Computed values

formula, case, theory, remark, result
the aqueous oxidation of the Si-Si bond of Si(BH3⁻)(SiH3)(OH)-SiH3 (a cluster model of silicon with boron) by HO2⁻, "3 further explicit waters, etchant at 1 mol/L, multistep oxidation", ωB97M-V/SMD//B3LYP-D4, this method missed its lab check; the change with temperature is unreliable; continuum solvation is poor at so high a charge, "ΔG‡(80 °C, largest rise from reactants or any earlier minimum) 70.2 kJ/mol; log₁₀(k_TST/s⁻¹) per bond (80 °C, [etchant] = 1 M) 2.5"
clean NiAl(110) slab, "surface Al atom (bonded to 6 Ni and 3 Al, and to F of the adsorbate; 0.1 Å above the adsorbate-free surface's top heavy atom) beside reacted WF6 (split into F5W (on Al and Ni) and F (on Al)), coverage 1.08 per nm²", RPBE ΔSCF on r²SCAN+rVV10 geometries, "its lab check passed, but had no case like this; other products may be lower", Al 2p3/2 core-level shift with respect to the substrate line 0.49 eV
the reaction Ru(C2H4)Cl3* → RuCl3* + C2H4* on Al-terminated RuAl(100), -, harmonic transition-state theory on optB88-vdW//rev-vdW-DF2, the same calculation in rev-vdW-DF2 missed its lab check on barriers; the program warned about an electronic state, log10 of the forward rate constant in s⁻¹ at 200 °C 0.0; log10 of the forward rate constant in s⁻¹ at 300 °C 2.5; log10 of the forward rate constant in s⁻¹ at 400 °C 4.3
amorphous indium gallium zinc oxide with an atomic ratio of In:Ga:Zn = 2:1:3, "O atom (bonded to 3 In and 1 Zn; 2.84 Å from the defect) at an O vacancy holding two H (charge +2; as one H on metal and a hydroxyl; the missing O was bonded to 1 In and 2 Zn; nearest metals Zn at 1.9 Å, In at 2.2 Å, Zn at 2.4 Å, In at 3.1 Å and Zn at 3.6 Å)", r²SCAN, such values missed their lab check; a learned potential made the glass, ¹⁷O quadrupolar coupling constant C_Q 2.07 MHz; asymmetry parameter of the nuclear quadrupole interaction 0.33